Formula  Space group  Method  Bulk modulus B_0 [GPa]
pyrochlore Ti2Lu2O7  -  r2SCAN meta-GGA  211
La2Se3  I-42d, No. 122  r2SCAN+rVV10  61
CsSc4SiTe4  R-3m  r2SCAN+rVV10  52
NiPt2Si3  Pnma  r2SCAN meta-GGA  188
CaMg3Te4O12  P-1, No. 2  r2SCAN meta-GGA  86
CoTh  I41/amd, No. 141  r2SCAN+rVV10  107
ZnCd4O5  Cmc21, No. 36  r2SCAN+rVV10  140
Sn3O2I2  Pnma, No. 62  r2SCAN+rVV10  23
Mn4Mg35GeO40  Cm, No. 8  r2SCAN+U  163
Au4Ge5P3  P1, No. 1  r2SCAN meta-GGA  84
Pt5Ni2O12  P2/m, No. 10  r2SCAN+U  89
HfSiTe  I4/mmm, No. 139  r2SCAN+D4  49
Ti3LiO4  C2/m, No. 12  r2SCAN meta-GGA  214
Cu2Ni4Te3O12  P-1, No. 2  r2SCAN+U  65
TaSe  R-3m, No. 166  r2SCAN+D4  53
Zn3TeI4  I-4m2, No. 119  r2SCAN+rVV10  19